HSE06 on r²SCAN geometries gives an O atom (of a hydroxyl; neighbours Zn at 1.97 Å (which has 4 O), In at 2.16 Å (3 O), In at 2.55 Å (6 O); H at 0.968 Å; 0.97 Å from the defect) at interstitial H (charge -1; as a hydroxyl; nearest metals Zn at 2.4 Å, In at 2.6 Å, In at 3.0 Å, Ga at 3.2 Å and Ga at 3.2 Å) in low-density a-InGaZnO$_4$ model with ρ = 5.24 g·cm⁻³ (remark: such values missed their lab check; a learned potential made the glass; metals trap two of the electrons, and in HSE06 such forms are almost never as stable as charge +1; includes a lasting rearrangement of the glass) an electric quadrupole coupling constant C_Q of the O-17 nucleus of -6.73 MHz and an electric field gradient asymmetry parameter of 0.44.